Compound	Space group	Theory	Resistivity times mean free path along worst axis [×10⁻¹⁶ Ω m²]
AgCaGa6	P4/mmm	r²SCAN	32.6